{"formula": "Si2CN4 (silicon carbodiimide nitride)", "sg": "Aea2", "case": "La substitutional on C", "xc": "DFT-HSE06", "remark": "not checked against measurements", "zero phonon line (electron capture at charge 0) [eV]": 3.32, "relaxation energy (electron capture at charge 0) [eV]": 1.52, "emission peak if radiative (electron capture at charge 0) [eV]": 1.79, "emission width at 300 K (electron capture at charge 0) [eV]": 0.78}
{"formula": "cubic La2O3", "sg": "Ia-3", "case": "interstitial P", "xc": "r2SCAN with HSE06 band edges", "remark": "a lower state may be missing", "zero phonon line (hole capture at charge -1) [eV]": 2.87, "relaxation energy (hole capture at charge -1) [eV]": 1.46, "emission width at 300 K (hole capture at charge -1) [eV]": 0.69}
{"formula": "S3SeZn4", "sg": "P-43m", "case": "Ni substitutional on Zn, chemically ordered alloy", "xc": "DFT-HSE06", "remark": "this method missed its lab check on levels", "zero phonon line (hole capture at charge -1) [eV]": 2.13, "relaxation energy (hole capture at charge -1) [eV]": 0.26, "mean phonon energy (hole capture at charge -1) [meV]": 27, "lower bound on the Huang Rhys factor (hole capture at charge -1)": 9.6, "classical barrier to nonradiative capture (hole capture at charge -1) [eV]": 3.32, "emission peak if radiative (hole capture at charge -1) [eV]": 1.87}
{"formula": "GaAl3P4", "sg": "P-43m", "case": "vanadium (V, which isn't a vacancy) on Ga's site, an ordered alloy", "xc": "DD-RSH-CAM", "remark": "this method missed its lab check on levels", "zero phonon line (hole capture at charge -1) [eV]": 1.84, "relaxation energy (hole capture at charge -1) [eV]": 0.23, "mean phonon energy (hole capture at charge -1) [meV]": 42, "lower bound on the Huang Rhys factor (hole capture at charge -1)": 5.6, "classical barrier to nonradiative capture (hole capture at charge -1) [eV]": 2.76, "emission peak if radiative (hole capture at charge -1) [eV]": 1.61}